DFT results

CsCaGeTe3 (P-31m, trigonal) by r2SCAN+rVV10 → ρ 4.35 g/cc, energy relative to the most stable decomposition products 8 meV per atom, E_coh 3.49 eV atom⁻¹